First-principles data

According to rev-vdW-DF2, Ni(CH3)Cl adsorbate on NiAl(100), Al-terminated has an intra-adsorbate Ni–Cl bond length of 2.36 Å.
At the PBEsol ΔSCF on HSE06 geometries level, a Hf atom (bonded to 7 O at 2.04 to 2.29 Å; bonded to the added O; 3.1 Å into the amorphous HfO2 from the interface) at interstitial O (charge -2; 1.1 Å into the amorphous HfO2 from the interface) in a stack of amorphous HfO2/amorphous SiO2 heterostructure (remark: atoms' shifts narrowly missed their lab check; one small model of the interface; the frozen core made Hf's shifts 21% too large in test molecules) shows a Hf 4f core-electron binding energy shift (ΔCEBE), zeroed at the interior average of the amorphous HfO2 film without the defect of -0.19 eV, a ΔE_init(Hf 4f) relative to the mean binding energy inside defect-free a-HfO2 of -0.21 eV and a core-hole relaxation contribution to the Hf 4f chemical shift vs. the defect-free a-HfO2 interior average of 0.02 eV.
According to DFT (r2SCAN), an H atom (of a hydroxyl; nearest O at 1.027 and 1.45 Å; its O has Zn at 1.91 Å (which has 4 O), Zn at 2.03 Å (4 O), Zn at 2.19 Å (5 O)) at interstitial H (charge -1; as a hydroxyl; nearest metals Zn at 2.2 Å, Zn at 2.4 Å, Zn at 2.5 Å, Zn at 2.6 Å and Zn at 2.7 Å) in amorphous Ga-Zn oxide (Ga:Zn = 1:2) (remark: such values missed their lab check, which had only other elements; a learned potential made the glass; metals trap two of the electrons, and in HSE06 such forms are almost never as stable as charge +1; includes a lasting rearrangement of the glass) has a ²H quadrupole coupling constant C_Q of 0.134 MHz and an electric field gradient asymmetry parameter of 0.17.
At the RPBE ΔSCF on r²SCAN+rVV10 geometries level, a C atom (bonded to 3 H and N; one of 6 alike) of intact adsorbed HfCp(NMe2)3 on bare Cu(100) surface (surface concentration Γ = 0.99 nm⁻²) (remark: not checked against measurements) shows a chemical shift ΔEb of the C 1s core level, vacuum-referenced by adding the adsorbate-free surface's work function, relative to C bound to 3 H and N in an isolated HfCp(NMe2)3 molecule of -0.56 eV.